Simulation summary

Formula; Symmetry; System; Method; Remark; Result
rocksalt zirconium(III) nitride; Fm-3m; -1.6% biaxial strain in the (111) plane; r2SCAN-L; doubtful; energy relative to the unstrained cell 8.268 meV/atom
ordered P2Se0.5Te2.5; C2/m; -; DFT-HSE06; doubtful; density of states within about 0.2 eV of the Fermi level 0.300 states/eV per atom
Pb4SnS4Se; R-3m; +2% biaxial strain in the (0001) plane, other dimensions held; HISS; -; calculated band gap 0.72 eV
BeCd2Te3; Cc; -; PET-OMat-S (machine-learned potential); -; formation energy -0.41 eV per atom
HfRuRhGa; F-43m; +4.5% biaxial strain in the (001) plane, other dimensions held; SCAN; -; "density of states within about 0.2 eV of the Fermi level 0.123 states/eV per atom; energy relative to the unstrained cell 87.74 meV/atom; mean in-plane stress, positive in tension 19.05 GPa"
FeRh3Al2; P4/mmm; -1.5% uniaxial strain along [100]; HISS; -; "density of states within about 0.2 eV of the Fermi level 0.163 states/eV per atom; spin polarisation near the Fermi level -30.17 %; largest spin moment on one atom 3.601 μB; energy relative to the unstrained cell -8.769 meV/atom; uniaxial stress, positive in tension -1.603 GPa"
TiRu2AgAl2; Cmmm; -; DFT-r2SCAN; -; resistivity at 300 K 20.3 μΩ cm
lithium platinate; C2/m; +2.25% uniaxial strain along [100], other dimensions held; PET-OMAD-S (machine-learned potential); -; "energy relative to the unstrained cell 2.940 meV/atom; uniaxial stress, positive in tension 4.541 GPa"
ordered Hf0.5Zr0.5O2; Pc; -; DFT-r2SCAN; -; "density 7.916 g/cm³; mean distance to the nearest neighbour 2.080 Å; lattice constant a 5.134 Å; lattice constant b 5.204 Å; lattice constant c 5.312 Å; β of the conventional cell 99.42 °"
ZrAl; Pnma; -; HSE12s; -; density of states within about 0.2 eV of the Fermi level 0.350 states/eV per atom
aluminium; P6/mmm; -; DFT (LDA); without LO-TO splitting; highest zone-center phonon frequency 322 cm⁻¹
Os2S5; C2/m; -; MACE-MPA-0 (machine-learned potential); -; volume 20.4 Å³ per atom